{"formula": "YCo5Si3", "sg": "P63/m", "case": "Co and Si on each other's sites, charge: 0", "xc": "DFT-r2SCAN", "remark": "ends as another defect, in which an exchanged atom lies far from the site that it was given", "formation energy of a pair of neighbouring anti-site defects [eV]": 0.76}
{"formula": "orthorhombic Te2SO7", "sg": "#31", "case": "(O_S + S_O) defect complex, charge: 0", "xc": "r²SCAN+rVV10", "remark": "ends as another defect, in which an exchanged atom lies far from the site that it was given", "formation energy of a pair of neighbouring anti-site defects [eV]": 9.48}
{"formula": "Ba7Ir6O19", "sg": "C2/m", "case": "Ba and Ir on each other's sites, charge: 0", "xc": "DFT-r2SCAN", "remark": "ends as another defect, in which an exchanged atom lies far from the site that it was given", "formation energy of a pair of neighbouring anti-site defects [eV]": 5.72}
{"formula": "eta-Nb3Fe3N", "sg": "#227", "case": "(Fe_Nb + Nb_Fe) defect complex, charge: 0", "xc": "DFT-r2SCAN", "formation energy of a pair of neighbouring anti-site defects [eV]": 1.69}
{"formula": "Zr6Co16Ge7", "sg": "Fm-3m", "case": "Co and Ge on each other's sites, charge: 0", "xc": "DFT-r2SCAN", "formation energy of a pair of neighbouring anti-site defects [eV]": 1.73}
{"formula": "tetragonal VPd6Cu", "sg": "#123", "case": "(Cu_Pd + Pd_Cu) defect complex, charge: 0", "xc": "DFT-r2SCAN", "formation energy of a pair of neighbouring anti-site defects [eV]": 0.16}
{"formula": "tetragonal Cu2MgSiTe4", "sg": "#121", "case": "(Cu_Mg + Mg_Cu) defect complex, charge: 0", "xc": "r²SCAN+rVV10", "formation energy of a pair of neighbouring anti-site defects [eV]": 0.28}
{"formula": "monoclinic niobium oxydibromide (NbOBr2)", "sg": "#5", "case": "(Br_O + O_Br) defect complex, charge: 0", "xc": "r²SCAN+rVV10", "remark": "ends as another defect, in which an exchanged atom lies far from the site that it was given", "formation energy of a pair of neighbouring anti-site defects [eV]": 2.89}
{"formula": "tetragonal La2Au3Ga4Sn", "sg": "#115", "case": "(Ga_Sn + Sn_Ga) defect complex, charge: 0", "xc": "DFT-r2SCAN", "formation energy of a pair of neighbouring anti-site defects [eV]": -0.04}
{"formula": "YZnAsO", "sg": "P4/nmm", "case": "Y and Zn on each other's sites, charge: 0", "xc": "DFT-r2SCAN", "formation energy of a pair of neighbouring anti-site defects [eV]": 4.53}
{"formula": "orthorhombic Mn3B4", "sg": "#71", "case": "(B_Mn + Mn_B) defect complex, charge: 0", "xc": "DFT-r2SCAN", "formation energy of a pair of neighbouring anti-site defects [eV]": 5.63}
{"formula": "Ir3Sn7", "sg": "Im-3m", "case": "Ir and Sn on each other's sites, charge: 0", "xc": "DFT-r2SCAN", "formation energy of a pair of neighbouring anti-site defects [eV]": 3.64}
{"formula": "orthorhombic La2NiBi", "sg": "#62", "case": "(Bi_Ni + Ni_Bi) defect complex, charge: 0", "xc": "r²SCAN+rVV10", "formation energy of a pair of neighbouring anti-site defects [eV]": 2.40}
{"formula": "rhombohedral Mo15Se19", "sg": "#167", "case": "(Mo_Se + Se_Mo) defect complex, charge: 0", "xc": "DFT-r2SCAN", "formation energy of a pair of neighbouring anti-site defects [eV]": 4.69}
{"formula": "monoclinic V7Al45", "sg": "#12", "case": "interchange of one Al atom and one V atom, charge: 0", "xc": "DFT-r2SCAN", "formation energy of a pair of neighbouring anti-site defects [eV]": 0.82}
{"formula": "orthorhombic Ti5Si4", "sg": "#62", "case": "(Si_Ti + Ti_Si) defect complex, charge: 0", "xc": "DFT-r2SCAN", "formation energy of a pair of neighbouring anti-site defects [eV]": 4.09}
{"formula": "orthorhombic Sc3Mn2Ga9", "sg": "#71", "case": "(Ga_Mn + Mn_Ga) defect complex, charge: 0", "xc": "DFT-r2SCAN", "formation energy of a pair of neighbouring anti-site defects [eV]": 0.98}
{"formula": "Y5Si2Bi", "sg": "I4/mcm", "case": "Bi and Si on each other's sites, charge: 0", "xc": "DFT-r2SCAN", "formation energy of a pair of neighbouring anti-site defects [eV]": 0.91}
{"formula": "wollastonite (monocalcium silicate)", "sg": "#2", "case": "(Ca_Si + Si_Ca) defect complex, charge: 0", "xc": "DFT-r2SCAN", "formation energy of a pair of neighbouring anti-site defects [eV]": 4.75}
{"formula": "tetragonal Pt5InSi", "sg": "#123", "case": "(In_Pt + Pt_In) defect complex, charge: 0", "xc": "DFT-r2SCAN", "formation energy of a pair of neighbouring anti-site defects [eV]": 1.81}
{"formula": "farringtonite-type Co3(PO4)2", "sg": "P21/c", "case": "O and P on each other's sites, charge: 0", "xc": "r²SCAN+U", "remark": "ends as another defect, in which an exchanged atom lies far from the site that it was given", "formation energy of a pair of neighbouring anti-site defects [eV]": 9.23}
{"formula": "monoclinic Mg7Al22O40", "sg": "#8", "case": "(Al_Mg + Mg_Al) defect complex, charge: 0", "xc": "DFT-r2SCAN", "formation energy of a pair of neighbouring anti-site defects [eV]": -0.95}
{"formula": "Ti2Ag", "sg": "I4/mmm", "case": "Ag and Ti on each other's sites, charge: 0", "xc": "DFT-r2SCAN", "formation energy of a pair of neighbouring anti-site defects [eV]": 1.36}
{"formula": "orthorhombic cobaltous chromate (CoCrO4)", "sg": "#63", "case": "(Co_Cr + Cr_Co) defect complex, charge: 0", "xc": "r²SCAN+U", "formation energy of a pair of neighbouring anti-site defects [eV]": 2.83}
{"formula": "tetragonal Ni2W(CN)8", "sg": "#140", "case": "(Ni_W + W_Ni) defect complex, charge: 0", "xc": "DFT-r2SCAN", "formation energy of a pair of neighbouring anti-site defects [eV]": 3.24}
{"formula": "spinel Cu2GeO4", "sg": "I41/amd", "case": "Cu and Ge on each other's sites, charge: 0", "xc": "DFT-r2SCAN", "formation energy of a pair of neighbouring anti-site defects [eV]": 2.56}
{"formula": "1T-stannic selenide", "sg": "#164", "case": "(Se_Sn + Sn_Se) defect complex, charge: 0", "xc": "r²SCAN+rVV10", "formation energy of a pair of neighbouring anti-site defects [eV]": 2.82}
{"formula": "Nb2CAs MAX phase", "sg": "P63/mmc", "case": "As and Nb on each other's sites, charge: 0", "xc": "DFT-r2SCAN", "formation energy of a pair of neighbouring anti-site defects [eV]": 8.01}
{"formula": "hexagonal Sr5Bi3", "sg": "#193", "case": "(Bi_Sr + Sr_Bi) defect complex, charge: 0", "xc": "r²SCAN+rVV10", "formation energy of a pair of neighbouring anti-site defects [eV]": 5.46}
{"formula": "orthorhombic Sr2SnS3F2", "sg": "#62", "case": "(Sn_Sr + Sr_Sn) defect complex, charge: 0", "xc": "DFT-r2SCAN", "remark": "ends as another defect, in which an exchanged atom lies far from the site that it was given", "formation energy of a pair of neighbouring anti-site defects [eV]": 3.92}
{"formula": "V2CAs MAX phase", "case": "interchange of one As atom and one V atom, charge: 0", "xc": "DFT-r2SCAN", "formation energy of a pair of neighbouring anti-site defects [eV]": 6.74}
{"formula": "monoclinic Nb6C5", "case": "(C_Nb + Nb_C) defect complex, charge: 0", "xc": "DFT-r2SCAN", "remark": "ends as another defect, in which an exchanged atom lies far from the site that it was given", "formation energy of a pair of neighbouring anti-site defects [eV]": 13.25}